Computed values

## gaseous GaC7H10N in the saturated vapor over solid Ga2(C5H4N)2(Me)4 (C5H4N has SMILES [c-]1ccccn1), molecular crystal, space group C2/c, 4 formula units per primitive cell, an ordered model of a disordered crystal
r2SCAN-D4//rev-vdW-DF2 results
remark: the same calculation in rev-vdW-DF2 missed its lab check on differences between like compounds; melting and decomposition are ignored; this method overstates metal-organics' vapor pressures, on average over tenfold
mol. frac. at temp. where VP is 1 Torr: 6.5e-07

## gaseous Ga2(C6H12NO)2(Me)4 in the saturated vapor over solid Ga2(C6H12NO)2(Me)4 (C6H12NO has SMILES CC([O-])=NC(C)(C)C), molecular crystal, space group P-1, hypothetical packing copied from the Al analogue
PBE0-D4//rev-vdW-DF2 results
remark: the same calculation in rev-vdW-DF2 missed its lab check on differences between like compounds; melting and decomposition are ignored; this method overstates metal-organics' vapor pressures, on average over tenfold; a free molecule has an imaginary mode
mol. frac. at temp. where VP is 1 Torr: 0.0011

## gaseous Sn3(Me)6S3 in the saturated vapor over solid Sn3(Me)6S3, molecular crystal, space group P43212, 4 formula units per primitive cell
r2SCAN-D4//rev-vdW-DF2 results
remark: the same calculation in rev-vdW-DF2 missed its lab check on differences between like compounds; melting and decomposition are ignored; this method overstates metal-organics' vapor pressures, on average over tenfold
mol. frac. at temp. where VP is 1 Torr: 1

## gaseous Hg2I4 in the saturated vapor over solid HgI2, layered structure, space group P42/nmc, 2 formula units per primitive cell
r2SCAN+rVV10//rev-vdW-DF2 results
remark: the same calculation in rev-vdW-DF2 missed its lab check on differences between like compounds; melting and decomposition are ignored; the volume may be wrong, to judge by measurements
mol. frac. at temp. where VP is 1 Torr: 9.3e-05

## gaseous HfC17H35NO5 in the saturated vapor over solid Hf2(C8H14NO2)2(OiPr)6 (C8H14NO2 has SMILES COCCN=C(C)C=C(C)[O-]), molecular crystal, space group P-1, 1 formula unit per primitive cell, hypothetical packing copied from the Zr analogue
r2SCAN+rVV10//rev-vdW-DF2 results
remark: the same calculation in rev-vdW-DF2 missed its lab check on differences between like compounds; melting and decomposition are ignored
mol. frac. at temp. where VP is 1 Torr: 0.99

## gaseous TiC10H27N3Si in the saturated vapor over solid Ti2(C6H15NSi)2(NMe2)4 (C6H15NSi has SMILES CC[Si]([N-2])(CC)CC), molecular crystal, space group P21/c, 2 formula units per primitive cell
r2SCAN-D4//rev-vdW-DF2 results
remark: the same calculation in rev-vdW-DF2 missed its lab check on differences between like compounds; melting and decomposition are ignored; this method overstates metal-organics' vapor pressures, on average over tenfold
mol. frac. at temp. where VP is 1 Torr: 5.1e-17

## gaseous Li2(hmds)2(C4H10O)2 in the saturated vapor over solid Li2(hmds)2(C4H10O)2 (C4H10O has SMILES CCOCC), molecular crystal, space group P-4n2, 2 formula units per primitive cell
r2SCAN-D4//rev-vdW-DF2 results
remark: the same calculation in rev-vdW-DF2 missed its lab check on differences between like compounds; melting and decomposition are ignored; this method overstates metal-organics' vapor pressures, on average over tenfold; a very soft mode may overstate the entropy and pressure
mol. frac. at temp. where VP is 1 Torr: 0.83

## gaseous Al2(C11H23NO3)2(Me)2 in the saturated vapor over solid Al2(C11H23NO3)2(Me)2 (C11H23NO3 has SMILES COCCN(CC(C)(C)[O-])CC(C)(C)[O-]), molecular crystal, space group P-1, 1 formula unit per primitive cell
rev-vdW-DF2 results
remark: this method missed its lab check on differences between like compounds; melting and decomposition are ignored; this method overstates metal-organics' vapor pressures, on average over tenfold; this functional's sublimation energies depend on the pseudopotentials
mol. frac. at temp. where VP is 1 Torr: 0.97